Simulation summary

Compound; Case; Functional; Mean bond distance of the stretching bonds [angstrom]
α-cristobalite SiO2(101) surface with 4.9 single silanol groups per nm²; "band of the Si-O stretch of OH bonded to Si (mixed with the motion of the slab's own bonds; bend of OH bonded to Si; 2 modes per cell) at the reacting site before the step O-SiMe3* + GaMe3 → O-GaMe2* + SiMe4 (earlier: SiMe3(NMe2) binds at O-H and loses NMe2 as HNMe2), 1.6 nm² surface cell"; GGA-PBEsol; 1.634
(0001) surface of β-Si3N4 bearing 6.0 NH2 and 6.0 NH per square nanometer; band of the antisymmetric N-H stretch of weakly hydrogen-bonded NH2 bonded to Si (3 modes per cell) at the reacting site before the step N-H* + RuCp2 → N-Ru(C5H5)* + CpH, 1.5 nm² surface cell; rev-vdW-DF2; 1.021